* tantalum oxide (Ta2O5) in Pmm2, No. 25: DFT (PBEsol) lattice constant a 3.835 Å, b-axis lattice constant 7.310 Å, c-axis lattice parameter 6.188 Å, mass density 8.461 g cm⁻³, mean NN distance 1.934 Å, d_min(O–first shell) 1.921 Å; vs experiment: Ta2O5 (phase not stated): density 8.2 g/cm³ (given as specific gravity)
* intermetallic Ag3Cd3Sn2 in Pmm2, No. 25, +0.75% shear strain between [001] and [100]: DFT (PBEsol) mean NN distance 2.900 Å, d_min(Sn–first shell) 3.004 Å, maximum first-shell Sn–neighbour separation r_max 3.463 Å
* inverse Heusler Fe2NiSi: revPBE (remark: doubtful: it includes the strain energy of another functional's geometry) E_form -0.26 eV per atom
* calcium palladium arsenide (CaPd2As2) in I4/mmm, No. 139, +2% biaxial strain in the (001) plane: DFT (PBEsol) cell volume per atom 18.9 Å³/atom
* WNb2 in P-3m1, +1% biaxial strain in the (0001) plane: DFT-LDA cell volume per atom 16.6 Å³/atom
* ordered MoS0.5Se1.5 in P3m1, No. 156: PBE+D3(BJ) lattice constant a 3.242 Å, c-axis lattice parameter 12.54 Å, mass density 6.702 g cm⁻³, mean NN distance 2.485 Å, d_min(S–first shell) 2.412 Å, maximum first-shell S–neighbour separation r_max 2.412 Å
* intermetallic CrPb in P63/mmc, No. 194: r2SCAN meta-GGA (remark: not the ground state) total magnetic moment per atom 1.83 μB/atom
* titanium molybdenum nitride (TiMoN2) in P4/mmm, No. 123: r2SCAN meta-GGA cell volume per atom 9.8 Å³/atom
* ordered Si0.5Ge0.5 in Imm2, No. 44, -0.75% biaxial strain in the (100) plane: PET-OMAD-S (machine-learned potential) cell volume per atom 21.0 Å³/atom
* intermetallic Nb3MoCo8 in P-4m2, No. 115: DFT (PBEsol) DOS near EF (about ±0.4 eV) 1.641 states/eV per atom, largest on-site spin moment 0.000 μ_B
* CsKAgBiBr6 in F-43m, No. 216: DFT (PBEsol) computed band gap Eg 1.08 eV
* MgZn5S4Te2 in P3m1, No. 156, +1.5% biaxial strain in the (0001) plane: PET-OMAD-S (machine-learned potential) cell volume per atom 23.0 Å³/atom
* hafnium platinum selenide (HfPtSe4) in P2/m, No. 10: PET-OMAD-S+D3(BJ) (machine-learned potential) G_VRH 25.43 GPa, aggregate Young's modulus Y (VRH) 65.11 GPa
* Li4EuLu3Sn4 in P63mc: PBE+U largest on-site spin moment 6.740 μ_B
* intermetallic PdCo3 in Pmmm, No. 47: EAM (force field) cell volume per atom 12.3 Å³/atom
* K4TiSe4 in P-43m: DFT (PBE) (remark: doubtful: it includes the strain energy of another functional's geometry) E_form -1.19 eV per atom